DFT results

## HfNb3O6 (R-3), temperature: 300, grain: 50, mass of: Hf, mass: 48.0
Boltzmann equation in r2SCAN, with Hf's mass set to 48 results
mean lattice thermal conductivity in grains of 50 nm at 300 K by the Boltzmann equation in r2SCAN, with one element's mass changed: 4.70 W/(m K)

## orthorhombic Ti3Sc2N4 (Immm, orthorhombic)
r2SCAN results
magnetic moment: 0.0 μB per atom

## Ga8Sn3Te17 (P4)
HSE06 results
calculated band gap: 1.1 eV

## rutile GeO2
r2SCAN results
shear modulus: 149 GPa
Young's modulus: 373 GPa
expt.: shear modulus 150 GPa (tetragonal), Young's modulus 378 GPa (tetragonal, isotropic average)

## TaNb2HO3 (P4/mmm), (201) surface
r2SCAN results
work function: 3.9 eV

## NaBa2La2AsS4 (C2/m)
r2SCAN results
bulk modulus: 46 GPa

## chalcopyrite CuBTe2
r2SCAN results
formation energy: 0.1 eV per atom

## tetragonal Sn2SbSe (P4/mmm, tetragonal)
r2SCAN results
volume: 28 Å³ per atom

## orthorhombic GaIn6 (Pbcm, orthorhombic)
r2SCAN, for the best-conducting or the mean polarisation results
energy of the lowest plasmon for the best-conducting or the mean polarisation: 11.31 eV

## orthorhombic B2AsP (Pna21, orthorhombic)
r2SCAN results
formation energy: -0.3 eV per atom

## (100)-oriented cubic PdCo7Fe8 surface (Pm-3m, cubic)
r2SCAN results
surface energy: 2.6 J/m²

## YMgAgPo3 (R3m)
r2SCAN results
formation energy: -0.8 eV per atom

## rhombohedral YBO3 (R32, rhombohedral)
r2SCAN+rVV10 results
density: 4.14 g/cm³
energy above competing phases: 70 meV/atom
cohesive energy: 7.20 eV/atom

## (102)-oriented tetragonal Ni2SmP2 surface (I4/mmm, tetragonal), spin polarization neglected
r2SCAN results
work function: 4.1 eV

## GeSi2N4 (Cc)
HSE06 results
calculated band gap: 5.4 eV

## tetragonal W2Ta3 (I4/mmm, tetragonal)
r2SCAN+rVV10 results
volume: 17 Å³ per atom

## β-MnTe2O5
r2SCAN+U results
bulk modulus: 59 GPa

## rhombohedral RhCsTe2 (R-3m, rhombohedral)
HSE06 results
calculated band gap: 1.2 eV

## (0001)-oriented rhombohedral Al5Pd2AgO10H2 surface (R-3m, rhombohedral)
r2SCAN results
surface energy: 2.2 J/m²

## tetragonal TaHfCN (P4/mmm, tetragonal)
r2SCAN results
shear modulus: 196 GPa
Young's modulus: 484 GPa

## Ag3Cu8AuO6 (P-1)
r2SCAN+U results
shear modulus: 8 GPa
Young's modulus: 24 GPa

## monoclinic V3AlO9 (C2/c, monoclinic)
r2SCAN+U results
magnetic moment: 0.0 μB per atom

## YTh4N5 (R-3m)
r2SCAN results
density: 10.75 g/cm³
energy above competing phases: 18 meV/atom
cohesive energy: 6.94 eV/atom
states at Fermi level: 0.40 per eV per atom

## (11-1)-oriented monoclinic W2NdPrN6 surface (Pc, monoclinic)
r2SCAN results
surface energy: 1.6 J/m²